{"formula": "GeSe2", "sg": "Fdd2", "xc": "DFT (PBE)", "a-axis lattice constant [Å]": 11.75, "cell parameter along the b axis [Å]": 24.20, "unit cell dimension c [Å]": 8.636, "ρ [g/cc]": 3.742, "mean distance to the closest neighbouring atom [Å]": 2.397, "average distance between Se and its 2 nearest neighbours [Å]": 2.400, "experimental value": "GeSe2 (orthorhombic): density = 4.345 g/cm³"}
{"formula": "HfZrSi₂O₈", "sg": "No. 8", "case": "palladium on the silicon site (Pd(Si)) (site 1 of 2), 1 out of 6", "xc": "DFT (PBEsol)", "a-axis lattice constant [Å]": 12.21, "cell parameter along the b axis [Å]": 3.777, "unit cell dimension c [Å]": 6.490, "mean distance between the dopant and its 6 nearest neighbours [Å]": 1.968, "atomic volume change ΔΩ/Ω0 [%]": 2.532}
{"formula": "2H-tungsten(IV) telluride", "case": "bromine on the tellurium site (Br(Te)), 1 out of 16", "xc": "rev-vdW-DF2", "a-axis lattice constant [Å]": 3.516, "unit cell dimension c [Å]": 14.20, "mean distance between the dopant and its 3 nearest neighbours [Å]": 2.630, "atomic volume change ΔΩ/Ω0 [%]": -0.437}
{"formula": "TiV₃O₈", "sg": "No. 10", "case": "phosphorus on the oxygen site (P(O)) (site 3 of 4), x_P = 12.5%", "xc": "DFT (PBE)", "a-axis lattice constant [Å]": 4.735, "cell parameter along the b axis [Å]": 2.857, "unit cell dimension c [Å]": 10.58, "mean distance between the dopant and its 3 nearest neighbours [Å]": 2.273, "atomic volume change ΔΩ/Ω0 [%]": 14.80}
{"formula": "Hf₂Zr₂CN₃", "sg": "No. 44", "xc": "DFT (PBEsol)", "a-axis lattice constant [Å]": 4.548, "cell parameter along the b axis [Å]": 4.550, "unit cell dimension c [Å]": 9.125}
{"formula": "NbWSe₃Te", "sg": "No. 156", "xc": "rVV10", "a-axis lattice constant [Å]": 3.477, "unit cell dimension c [Å]": 13.42}
{"formula": "Hf₃S₄Se₂", "case": "two-dimensional crystal", "xc": "DFT (PBE)", "a-axis lattice constant [Å]": 3.694, "cell parameter along the b axis [Å]": 19.17, "vertical distance between the top and bottom atoms [Å]": 3.299}
{"formula": "Co₄HfZrSi₄", "sg": "No. 65", "xc": "DFT (PBEsol)", "a-axis lattice constant [Å]": 5.228, "cell parameter along the b axis [Å]": 9.552, "unit cell dimension c [Å]": 5.228, "ρ [g/cc]": 7.858, "mean distance to the closest neighbouring atom [Å]": 2.346, "average distance between Co and its 4 nearest neighbours [Å]": 2.217}
{"formula": "TaNbW₂S₈", "sg": "No. 1", "case": "molybdenum on the tungsten site (Mo(W)) (site 2 of 2), 1 out of 4", "xc": "PBE+D3(BJ)", "a-axis lattice constant [Å]": 3.232, "cell parameter along the b axis [Å]": 5.609, "unit cell dimension c [Å]": 12.39, "mean distance between the dopant and its 6 nearest neighbours [Å]": 2.421, "atomic volume change ΔΩ/Ω0 [%]": -0.062}
{"formula": "V₂CoNiSi₂", "sg": "No. 115", "case": "tantalum on the vanadium site (Ta(V)), 1 out of 8", "xc": "DFT (PBE)", "a-axis lattice constant [Å]": 3.872, "unit cell dimension c [Å]": 5.483, "mean distance between the dopant and its 10 nearest neighbours [Å]": 2.627, "atomic volume change ΔΩ/Ω0 [%]": 1.717}
{"formula": "Cd3SSe2", "sg": "P-3m1", "xc": "DFT (PBEsol)", "a-axis lattice constant [Å]": 3.929, "unit cell dimension c [Å]": 9.644}
{"formula": "stannic selenide", "case": "two-dimensional crystal", "xc": "DFT (PBE)", "a-axis lattice constant [Å]": 3.869, "mean distance to the closest neighbouring atom [Å]": 2.746, "vertical distance between the top and bottom atoms [Å]": 3.192, "average distance between Se and its 3 nearest neighbours [Å]": 2.746}